DFT results

Crystal, System, Functional, Remark, Result
β-Si3N4(0001) surface with 6.0 NH2 and 6.0 NH groups per nm², "etch step (*N)2(*NH)SiF + HCOOH(g) → (*N)2SiF(OCHO)···*NH2 (HCOOH adding across the Si-N back bond (to *NH)), cell area 1.50 nm²", transition-state theory on RPBE//r2SCAN+rVV10, r2SCAN+rVV10 missed its lab check on barriers; a lower path may exist, "log10 of the gas-surface reaction rate per open site in s⁻¹ at 1 Torr and 25 °C, gas phase as the initial state -21.6; log10 of the gas-surface reaction rate per open site in s⁻¹ at 1 Torr and 250 °C, gas phase as the initial state -12.2; log10 of the gas-surface reaction rate per open site in s⁻¹ at 1 Torr and 600 °C, gas phase as the initial state -7.1; log10 of the first-order rate constant in s⁻¹ for reaction of the adsorbed reactant at 25 °C -12.0"
hcp Ru(0001)/MnP-type PdSi(010) interface, "from bottom to top, interface supercell of 16:3 surface cells, strain no more than 1.6%, close-packed rows 9° off those of the crystal before", r2SCAN meta-GGA, this method missed its lab check; an idealized interface; a lower structure may exist, work of adhesion between the lower Ru and the upper PdSi 3.63 J/m²